* a-SiO2 with a surface OH coverage of 4.1 per nm², reaction O-H* + Hf(OtBu)4 → O-Hf(OtBu)3* + tBuOH (Hf(OtBu)4 = tetrakis(tert-butoxo)hafnium) at a full inhibitor layer of butylphosphonic acid (bound by BuPO3H2 + OH* → PC4H10O3* + H2O; 3.4 per nm²), less one molecule per cell,, 1.45 nm² cell: optB88-vdW//r²SCAN+rVV10 (remark: not checked against measurements; from a constrained structure, not a true saddle; one patch of a glass that a learned potential made; the slab has a lower form) transition-state energy (relative to the separated reactants) 0.22 eV, activation barrier (from the adsorbed state) 1.95 eV
* bare (0001) face of ruthenium, reaction Hf(NO3)4 → HfN4O12* (with its ring open) at a full inhibitor layer of butanethiol (bound by BuSH → C4H9S* + ½ H2; 5.7 per nm²), 1.57 nm² cell: rev-vdW-DF2//r²SCAN+rVV10 (remark: not checked against measurements; an unconfirmed saddle; the inhibitors move aside, over an unknown barrier) transition-state energy (relative to the separated reactants) 2.28 eV